Simulation summary

When Ni₄Ta₅P₄ in I4/m, #87 is calculated with r2SCAN (remark: metallic, and in good metals electrons carry most of the heat), the ratio of bulk modulus to shear modulus is 1.96, the longitudinal elastic wave velocity (vl) is 5.76 km s⁻¹, the sound velocity vT (shear mode) is 3.17 km s⁻¹, the average elastic wave velocity vm is 3.54 km s⁻¹, the TD is 446 K and the κL,min is 1.2 W/(m·K).

When Al₂IrRhFe₂Ti₂ in P4̄m2, #115 is calculated with r2SCAN, the ratio of bulk modulus to shear modulus is 1.58, the longitudinal elastic wave velocity (vl) is 6.79 km s⁻¹, the sound velocity vT (shear mode) is 3.97 km s⁻¹, the average elastic wave velocity vm is 4.41 km s⁻¹, the TD is 557 K and the κL,min is 1.5 W/(m·K).

We ran r²SCAN+U on Ba2MnO4 in I4/mmm and found that its ratio of bulk modulus to shear modulus is 1.92, its longitudinal elastic wave velocity (vl) is 5.37 km s⁻¹, its sound velocity vT (shear mode) is 2.98 km s⁻¹, its average elastic wave velocity vm is 3.32 km s⁻¹, its TD is 404 K and its κL,min is 1.1 W/(m·K).

We ran r²SCAN+U on perovskite CoHoO₃ and found that its ratio of bulk modulus to shear modulus is 1.99, its longitudinal elastic wave velocity (vl) is 6.51 km s⁻¹, its sound velocity vT (shear mode) is 3.57 km s⁻¹, its average elastic wave velocity vm is 3.98 km s⁻¹, its TD is 548 K and its κL,min is 1.6 W/(m·K).

When Al₅Ni₆Mn in Cmmm, #65 is calculated with r2SCAN (remark: metallic, and in good metals electrons carry most of the heat), the ratio of bulk modulus to shear modulus is 2.28, the longitudinal elastic wave velocity (vl) is 6.56 km s⁻¹, the sound velocity vT (shear mode) is 3.45 km s⁻¹, the average elastic wave velocity vm is 3.86 km s⁻¹, the TD is 504 K and the κL,min is 1.4 W/(m·K).

When IrNi₈S₈ in Fm3̄m, #225 is calculated with r2SCAN (remark: metallic, and in good metals electrons carry most of the heat), the ratio of bulk modulus to shear modulus is 2.29, the longitudinal elastic wave velocity (vl) is 5.95 km s⁻¹, the sound velocity vT (shear mode) is 3.13 km s⁻¹, the average elastic wave velocity vm is 3.50 km s⁻¹, the TD is 426 K and the κL,min is 1.1 W/(m·K).

We ran r2SCAN on Ti₅BaO₁₁ in P2₁/c, #14 and found that its ratio of bulk modulus to shear modulus is 1.96, its longitudinal elastic wave velocity (vl) is 7.18 km s⁻¹, its sound velocity vT (shear mode) is 3.96 km s⁻¹, its average elastic wave velocity vm is 4.41 km s⁻¹, its TD is 576 K and its κL,min is 1.6 W/(m·K).

When Hf2Zr2C3O in R-3m is calculated with r2SCAN (remark: metallic, and in good metals electrons carry most of the heat), the ratio of bulk modulus to shear modulus is 1.42, the longitudinal elastic wave velocity (vl) is 6.70 km s⁻¹, the sound velocity vT (shear mode) is 4.04 km s⁻¹, the average elastic wave velocity vm is 4.46 km s⁻¹, the TD is 571 K and the κL,min is 1.5 W/(m·K).